First-principles data

[r2SCAN meta-GGA] N segregants at the asymmetric 52.2° Σ75 (3 4̄ 0)/(2 1̄1 10) grain boundary in fcc Rh, lowest-energy configuration from the search, coverage 3.69 nm⁻² (remark: the solute changed the boundary's structure; a lower structure may exist): shortest N-Rh distance = 1.89 Å, mean Bader charge of the N solute atoms = -0.82 e, mean Voronoi volume of the N solute atoms = 10.8 Å³